Simulation summary

At the rVV10 level, Pt₂TiS₂Se₄ (space group #156) shows a bulk modulus of 47 GPa.